First-principles data

## cubic Tl₂TeCl₆ (space group Fm-3m)
DD-r2SCANH with spin-orbit coupling results
computed band-gap energy: 3.72 eV

## CrB-type ThPt
DFT (r2SCAN) results
TD-DFT reflectivity R at λ = 58.4 nm: 8.8 %
TD-DFT reflectivity R at λ = 30.4 nm: 1.79 %
attenuation length at a wavelength of 58.4 nm from time-dependent DFT: 7.6 nm
attenuation length at a wavelength of 30.4 nm from time-dependent DFT: 16.9 nm

## LiCaP (space group Pnma)
DFT (r2SCAN) results
me*: 0.54 m0

## Sr3HgTa2O9 (space group P-3m1)
hybrid DFT (HSE06) results
computed band-gap energy: 4.38 eV

## tetragonal (NO)(ClF₄) (space group I4cm)
HSE06+D3 results
formation energy from the elements: -0.54 eV atom⁻¹

## Na4Ti2Se3S3 (space group P1)
r2SCAN+rVV10 results
computed band-gap energy: 1.54 eV

## cubic Bi(HF₂)₃ (space group Pm-3)
hybrid DFT (HSE06) results
formation energy from the elements: -1.90 eV atom⁻¹

## tetragonal lithium aluminate (LiAlO₂) (space group I4₁/amd)
hybrid DFT (HSE06) results
computed band-gap energy: 8.10 eV

## trigonal AgScP₂Se₆ (space group P-31c)
HSE06+D3 results
magnetic moment: 0.00 Bohr magnetons per atom

## Ti2AlB2 (space group P-6m2)
r2SCAN+rVV10 results
volumetric mass density: 4.01 g/cc
formation energy ΔEcp relative to the most competing phases: 20 meV per atom
atomisation energy per atom: 6.07 eV atom⁻¹
density of states at the Fermi level: 0.30 per eV per atom

## tetragonal LuCo₂B₂ (space group I4/mmm)
DFT (r2SCAN) results
volumetric mass density: 9.47 g/cc
formation energy ΔEcp relative to the most competing phases: -33 meV per atom
atomisation energy per atom: 5.77 eV atom⁻¹
density of states at the Fermi level: 0.31 per eV per atom

## tetragonal SrPt₂Al₂ (space group I4/mmm)
DFT (r2SCAN) results
α_sol (flat surface): 28 %
−ε1/ε2 at 633 nm: 1.47
reflectivity R(λ = 633 nm): 73 %
T_vis (daylight, 10 nm thick film): 49 %
difference in %R between polarizations (λ = 633 nm): 12 points